{"compound": "V10Mg9O24", "space_group": "P-1, No. 2", "method": "r2SCAN+U", "theoretical Kane energy parameter of the lowest vertical band-to-band transition [eV]": 0.00, "theoretical absorption onset relative to the band gap [eV]": 0.78, "birefringence at 589 nm": 0.486, "real refractive index (589 nm)": 1.86}
{"compound": "VTi2O4", "space_group": "Cmmm, No. 65", "method": "r2SCAN+U", "atomic volume [A^3/atom]": 10.7}